First-principles data

Formula & Symmetry & System & Functional & Remark & Total spin magnetic moment of the cell [μ_B] & Maximum site-projected spin moment [μ_B] \\
\hline
β-platinum(IV) oxide & - & Ga_{Pt}, substituted fraction x = 1/8 & GGA-PBEsol & doubtful: the moment doesn't fit the electron count, so bands are partly filled on this k-mesh & 0.798 & 0.059 \\
monoclinic ordered In₀.₂₅Ga₀.₇₅Sb & Pm & V_{Sb}× (site 1 of 4), 32-atom host supercell & OFR2 & doubtful & 0.497 & 0.084 \\